DFT results

Calculations on lanthanum lutetium oxide [P-6m2] with GGA-PBEsol yield a bulk modulus of 110 GPa. Calculations on PdGeTe [Pmn21] with GGA-PBEsol yield a lowest optical phonon at the zone centre (negative if imaginary) of 77.35 cm⁻¹, an electron-phonon coupling constant λ of 0.333 and an electrons' mean free path at 300 K of 9.097 nm. Calculations on Ca2MgS3 [P-3m1] with PET-OMAD-S (machine-learned potential) yield a shear modulus (Hill average) of 40.75 GPa, a Young's modulus (Hill average) of 100.8 GPa, an elastic constant C11 of 114.6 GPa, an elastic constant C12 of 36.82 GPa, an elastic constant C13 of 39.69 GPa and an elastic constant C33 of 113.8 GPa. With r²SCAN, we obtain for Na2AgNbO4 [I-42m] a lowest optical phonon at the zone centre (negative if imaginary) of 47.79 cm⁻¹, a mean electronic relative permittivity of 3.164, a long-wavelength refractive index (mean over directions) of 1.779 and a birefringence (extraordinary less ordinary index) of -0.191.